Crystal & Symmetry & System & Theory & Result \\
\hline
Au2AgIn & I4/mmm & - & SevenNet-l3i5 (machine-learned potential) & C$_{11}$ 110.0 GPa; C$_{12}$ 92.87 GPa; C$_{13}$ 97.45 GPa; C$_{33}$ 121.8 GPa; C$_{44}$ 0.90 GPa \\
orthorhombic C$_{14}$H$_8$N$_2$Se$_3$ & #29 & at 8 GPa & HSE06+D3 & computed bandgap energy 1.69 eV \\